Simulation summary

At the rev-vdW-DF2//r2SCAN+rVV10 level, the reaction O-H* + WF6 → O-WF5* + HF (first ligand exchange) on a-InGaZnO4 surface, OH coverage 6.9 nm⁻² (1.16 nm² surface cell) (remark: not checked against measurements; one patch of a glass that a learned potential made) shows a reaction energy (from the separated reactants to the separated products, at the best site found) of -0.75 eV.

At the rev-vdW-DF2//r2SCAN+rVV10 level, the reaction [C2H5O]* + HfCl4 → Cl* + [C2H5O]HfCl3 at a full inhibitor layer of ethanol (bound by EtOH → C2H5O* + ½ H2; 6.7 per nm²) on bare tungsten(110) (1.48 nm² supercell) (remark: not checked against measurements) shows a reaction energy (from the separated reactants to the adsorbed products) of -0.96 eV.

According to rev-vdW-DF2, the dissociation of Ta(N(CH3)2)(NH2)* into Ta(NH2)* and N(CH3)2* on N-terminated ε-TaN(10-11) (remark: this method puts whole depositions too far uphill) has a reaction energy (each species adsorbed separately) of 0.17 eV.

According to optB88-vdW//rev-vdW-DF2, acac loss from adsorbed IrO(acac), giving IrO* + acac*, on Ir(111) (acac: acetylacetonate) (remark: this method puts whole depositions too far uphill) has a reaction energy (each species adsorbed separately) of -0.43 eV.

At the RPBE//r2SCAN+rVV10 level, the etch step (*Ge)2(*SiH)GeH + H(g) → (*Ge)2GeH2 + *SiH• (H• breaking the Ge-Si dimer bond, from the Ge side) on Si0.5Ge0.5(100)-(2×1), with one H on each dimer atom (1.22 nm² cell) (remark: not checked against measurements; one random arrangement of the alloy) shows a reaction energy (from the separated reactants to the product) of -1.01 eV.

At the HSE06-D3(BJ)//r2SCAN+rVV10 level, the reaction SiHCl3 → SiHCl2* + Cl* (opening one of the surface's Si-Si bonds) on Si(100)-(2×1), with one H on each dimer atom (1.18 nm² cell) (remark: not checked against measurements) shows a reaction energy (from the separated reactants to the adsorbed products) of -0.23 eV.

According to RPBE//rev-vdW-DF2, the reaction H2O* → OH* + H* on Ni/Si-terminated NiSi(010) (axes b < a < c) (remark: not checked against measurements) has a reaction energy (each species adsorbed separately) of -1.02 eV.

According to optB88-vdW//rev-vdW-DF2, the dissociation step *CCHCCO → *CCHC + *CO on the (10-15) facet of Ru (remark: not checked against measurements) has a reaction energy (each species adsorbed separately) of -0.70 eV.

At the rev-vdW-DF2//r2SCAN+rVV10 level, the reaction O-H* + Hf(NMe2)4 → O-Hf(NMe2)3* + HNMe2 (Hf(NMe2)4 = tetrakis(dimethylamido)hafnium) at a full inhibitor layer of butylamine (bound by BuNH2 + OH* → C4H10N* + H2O; 4.2 per nm²) on amorphous HfO2 with 6.7×10¹⁴ OH/cm² (1.19 nm² supercell) (remark: not checked against measurements; a surface atom is drawn up, over an unknown barrier; one patch of a glass that a learned potential made) shows a reaction energy (from the separated reactants to the adsorbed products) of 1.31 eV and a reaction energy (from the separated reactants to the separated products) of 1.13 eV.

According to r2SCAN+rVV10, the reaction Mo-[C5H13O2Si]* + MoO2Cl2 → Mo-MoOCl2(O[C5H13O2Si])* at a full inhibitor layer of trimethoxy(propyl)silane (bound by Si(nPr)(OMe)3 → SiC5H13O2* + CH2O* + ½ H2; 2.0 per nm²) on bare molybdenum(110) (1.54 nm² supercell) (remark: not checked against measurements) has a reaction energy (from the separated reactants to the adsorbed products) of -2.43 eV.

At the ωB97M-V//r2SCAN+rVV10 level, the reaction C8H18O3P* + H2 → OctPO3H2 + H* at a full inhibitor layer of octylphosphonic acid (bound by OctPO3H2 + OH* → PC8H18O3* + H2O; 0.7 per nm²) on methylated amorphous SiO2 (a model of SiOCH), with 2.8 Si-CH3 and 1.4 OH per nm² (1.45 nm² cell) (remark: r2SCAN+rVV10 missed its lab check on layers' densities and losses; one patch of a glass that a learned potential made; the slab may have a lower form) shows a reaction energy (from the separated reactants to the adsorbed products) of 0.94 eV, a reaction energy (from the separated reactants to the separated products) of 1.81 eV and a desorption energy of the gaseous product of 0.87 eV.

At the rev-vdW-DF2 level, the reaction CH2CHCH2O* → CH2CHCHO* + H* on Rh(111) (remark: not checked against measurements) shows a reaction energy (each species adsorbed separately) of -0.68 eV.

According to rev-vdW-DF2//r2SCAN+rVV10, the reaction NH2* → NH* + H* (decomposition of an adsorbed fragment; the group's H moves to a surface Si atom that is two bonds from its site) at two neighbouring atoms of a step's edge (Si-NH2 and bare Si) on bilayer-stepped 4H-SiC(000-1), otherwise H-saturated (2.62 nm² surface cell) (remark: not checked against measurements) has a reaction energy of 0.99 eV.

According to rev-vdW-DF2//r2SCAN+rVV10, the reaction N-H* + Mo(C6H6)2 → N-Mo(C6H6)(C6H6·H)* on β-Si3N4(0001) with 6.0 × 10¹⁴ cm⁻² OH and 6.0 × 10¹⁴ cm⁻² NH (1.50 nm² supercell) (remark: not checked against measurements; a structure isn't fully relaxed; the path runs on past a lower product; the path was followed in a higher electronic state; the slab has a lower form) has a reaction energy (from the separated reactants to the adsorbed products) of 2.00 eV.

At the r2SCAN+rVV10//rev-vdW-DF2 level, the elementary step Mo(NH2)(CO)2* → Mo(CO)2* + NH2* on the Mo/N termination of β-Mo2N(001) (remark: this method puts whole depositions too far uphill; the surface itself rearranges) shows a reaction energy (each species adsorbed separately) of 0.34 eV.

At the rev-vdW-DF2//r2SCAN+rVV10 level, the reaction Ru(EtCp)* + H2 → RuH* + EtCpH on amorphous TiO2 substrate (OH density 4.1/nm²) after the Ru(EtCp)2 precursor chemisorbs on O-H* and loses one ligand as EtCpH to leave O-Ru(EtCp)* (1.46 nm² supercell) (remark: not checked against measurements; one patch of a glass that a learned potential made; other bonds change too) shows a reaction energy (from the separated reactants to the adsorbed products) of -0.15 eV, a reaction energy (from the separated reactants to the separated products) of 2.13 eV and a desorption energy of the gaseous product of 2.29 eV.

At the r2SCAN+rVV10//rev-vdW-DF2 level, CH3OH* -> CH3O* + H* on RhSi(011) with the MnP structure, Si-terminated, in the b < a < c setting (remark: not checked against measurements) shows a reaction energy (each species adsorbed separately) of -0.81 eV.

According to r2SCAN+rVV10//rev-vdW-DF2, the reaction HCl* → Cl* + H* on Si-terminated IrSi(011) (axes b < a < c) (remark: not checked against measurements) has a reaction energy (each species adsorbed separately) of -1.67 eV.

At the rev-vdW-DF2//r2SCAN+rVV10 level, the reaction Hf(NMe2)4 → C8H23HfN4* + H* (by C-H scission; Hf(NMe2)4 = tetrakis(dimethylamido)hafnium) at a full inhibitor layer of acetic acid (bound by AcOH → C2H3O2* + ½ H2; 6.8 per nm²), less one molecule per cell, on bare cobalt(0001) (1.47 nm² supercell) (remark: not checked against measurements; a product has no bond to the surface, and might desorb) shows a reaction energy (from the separated reactants to the adsorbed products) of 0.28 eV.

According to r2SCAN+rVV10//rev-vdW-DF2, the reaction Al(iPr-amd)Cl2* → AlCl2* + iPr-amd* on Al/Ni-terminated NiAl(110) (iPr-amd: N,N'-diisopropylacetamidinate) (remark: this method puts whole depositions too far uphill) has a reaction energy (each species adsorbed separately) of 0.09 eV.

According to rev-vdW-DF2, CH3CCH* → CH3C* + CH* on Al/Rh-terminated RhAl(110) (remark: not checked against measurements) has a reaction energy (each species adsorbed separately) of 1.42 eV.

At the rev-vdW-DF2 level, the dissociation of adsorbed SiI into adsorbed I and adsorbed Si on the Si-terminated CoSi2(111) surface (remark: not checked against measurements) shows a reaction energy (each species adsorbed separately) of -0.13 eV.

According to optB88-vdW//r2SCAN+rVV10, the reaction SiMe2(NMe2)2 → SiMe2(NMe2)* + NMe2* (SiMe2(NMe2)2 = bis(dimethylamino)dimethylsilane) on amorphous WO3 slab with a surface OH density of 4.1 per nm², modeling the native oxide on tungsten (1.46 nm² supercell) (remark: not checked against measurements; one patch of a glass that a learned potential made) has a reaction energy (from the separated reactants to the adsorbed products) of -1.72 eV.

At the rev-vdW-DF2 level, the dissociation step *cyclo[CH(SiI2)CHCHCHCH] → *C5H5 + *SiI2 on TiSi(210) (Si-terminated, axes b < c < a) (remark: not checked against measurements; a bond is so stretched that an adsorbate may be little more than its pieces) shows a reaction energy (each species adsorbed separately) of -0.38 eV.